Computed values

polar orthorhombic (Pca21) HfO2 with Li on 6.25% of the cation sites and compensating vacancies on 4.69% of the O sites, stress-free, one quasi-random Hf30Li2O61 cell
functional: DFT-PBEsol
remark: not checked against measurements
mean optical permittivity: 4.92

P21/c Hf0.5Zr0.5O2 with 6.25% of the cations replaced by Ba and 6.25% by W, fully relaxed Hf14Zr14Ba2W2O64 supercell, one special quasi-random structure
functional: DFT-HSE06
remark: not checked against measurements
mean optical permittivity: 4.40

Y,V-codoped polar orthorhombic Hf0.5Zr0.5O2 (Pca2₁) with 9.38% Y and 9.38% V on the cation sites, fully relaxed Hf13Zr13Y3V3O64 supercell, one special quasi-random structure
functional: DFT-r2SCAN
remark: not checked against measurements; the polar phase is strongly distorted
mean optical permittivity: 4.99

Hf0.75Zr0.25O2 (Pca2₁) doped with Ge at 3.12% of the cation sublattice, fully relaxed Hf23Zr8GeO64 supercell, one special quasi-random structure
functional: DFT-PBEsol
remark: not checked against measurements
mean optical permittivity: 5.22

m-HfO2 (space group P21/c) with substitutional Al at 3.12% and Y at 3.12% of cation sites plus charge-compensating vacancies at 1.56% of O sites, fully relaxed Hf30AlYO63 supercell, one special quasi-random structure
functional: DFT-PBEsol
remark: not checked against measurements
mean optical permittivity: 4.87

ZrO2 in the tetragonal P42/nmc phase with 3.12% lanthanum and 3.12% vanadium substitution on the cation sublattice, fully relaxed Zr30LaVO64 supercell, one special quasi-random structure
functional: DFT-r2SCAN
remark: not checked against measurements
mean optical permittivity: 5.09

Ba,Nb-codoped polar orthorhombic ZrO2 (Pca2₁) with 6.25% Ba and 12.5% Nb on the cation sites, fully relaxed Zr26Nb4Ba2O64 supercell, one special quasi-random structure
functional: DFT-HSE06
remark: not checked against measurements
mean optical permittivity: 4.79

monoclinic (P21/c) ZrO2 with Al on 6.25% of the cation sites and compensating vacancies on 1.56% of the O sites, with the dopants filling adjacent cation planes in turn, normal to the polar phase's c axis, stress-free, Zr30Al2O63 cell
functional: DFT-r2SCAN
remark: not checked against measurements
mean optical permittivity: 4.72

polar o-phase HfO2 (Pca21, No. 29) with anion-site fractions of 3.12% N and 3.12% H, no applied stress or strain, modeled with a Hf32O60N2H2 cell
functional: DFT-PBEsol
remark: not checked against measurements
mean optical permittivity: 5.27

Si-doped monoclinic Hf0.25Zr0.75O2 (P21/c) with 3.12% of cation sites substituted, fully relaxed Zr24Hf7SiO64 supercell, one special quasi-random structure
functional: DFT-HSE06
remark: not checked against measurements
mean optical permittivity: 4.41

Sr,Nb-codoped polar orthorhombic HfO2 (Pca2₁) with 3.12% Sr and 6.25% Nb on the cation sites, fully relaxed Hf29Nb2SrO64 supercell, one special quasi-random structure
functional: DFT (LDA)
remark: not checked against measurements
mean optical permittivity: 5.27

polar orthorhombic (Pca21) HfO2 with Y on 12.5% of the cation sites and compensating vacancies on 3.12% of the O sites, with the dopants filling adjacent cation planes in turn, normal to the polar phase's b axis, stress-free, Hf28Y4O62 cell
functional: DFT-r2SCAN
remark: not checked against measurements
mean optical permittivity: 4.57

HfO2 in the tetragonal P42/nmc structure with Pr replacing 18.8% of the cations, charge-balanced by vacancies on 4.69% of the O sites, fully relaxed Hf26Pr6O61 supercell, one special quasi-random structure
functional: DFT-PBEsol
remark: not checked against measurements; the tetragonal cell is distorted, and is tetragonal only on average; nearer to cubic than to tetragonal
mean optical permittivity: 5.03